Simulation summary

Formula & Symmetry & Case & Method & Remark & Result \\
\hline
NbCoO4 & C2/m, monoclinic & nitrogen-on-oxygen substitution (N_{O}), 4i Wyckoff site with reduced coordinates (0.26, 0, 0.64) & r²SCAN with HSE06 band edges & - & number of unpaired electrons (q = +1) 0.00; number of unpaired electrons (q = 0) 1; number of unpaired electrons (q = -1) 0.00 \\
antiperovskite BiMg3N & - & carbon-on-bismuth substitution (C_{Bi}) & r²SCAN with HSE06 band edges & - & number of unpaired electrons (q = +1) 0.00; number of unpaired electrons (q = 0) 1; number of unpaired electrons (q = -1) 0.00 \\
MoAl2O6 & P42/mnm, tetragonal & fluorine-on-oxygen substitution (F_{O}), Wyck. 4f, x/a = 0.3, y/b = 0.3, z/c = 0 & r²SCAN with HSE06 band edges & further charges may be stable; Its formation energy is below zero at every Fermi level, so either the crystal takes up this defect in bulk, or a competing phase that would limit it isn't listed & number of unpaired electrons (q = +1) 0.00; number of unpaired electrons (q = 0) 1 \\
chalcopyrite magnesium silicon arsenide & - & vacant arsenic site (Va_{As}) & r²SCAN with HSE06 band edges & - & number of unpaired electrons (q = +3) 0.00; number of unpaired electrons (q = +2) 1; number of unpaired electrons (q = +1) 0.00; number of unpaired electrons (q = 0) 1; number of unpaired electrons (q = -1) 0.00 \\
ZrCuNaS3 & Cmcm, orthorhombic & vacant sulfur site (Va_{S}), site (0, 0.37, 0.56), multiplicity 8, Wyckoff letter f & r²SCAN with HSE06 band edges & - & number of unpaired electrons (q = +2) 0.00; number of unpaired electrons (q = +1) 1; number of unpaired electrons (q = 0) 0.00 \\
C10H8Cl4O6Pb & C2/c, monoclinic & vacant hydrogen site (Va_{H}), site (0.23, 0.42, 0.75), multiplicity 8, Wyckoff letter f & r²SCAN+rVV10 with HSE06 band edges & - & number of unpaired electrons (q = +1) 0.00; number of unpaired electrons (q = 0) 1; number of unpaired electrons (q = -1) 0.00 \\
GaAs (gallium(III) arsenide) & - & vacant gallium site (Va_{Ga}) & r²SCAN with HSE06 band edges & - & number of unpaired electrons (q = -2) 1; number of unpaired electrons (q = -3) 0.00 \\
Mo2O4(P2O7) & Pnma & interstitial Cu & r²SCAN with HSE06 band edges & further charges may be stable & number of unpaired electrons (q = +2) 1; number of unpaired electrons (q = +1) 0.00; number of unpaired electrons (q = 0) 1 \\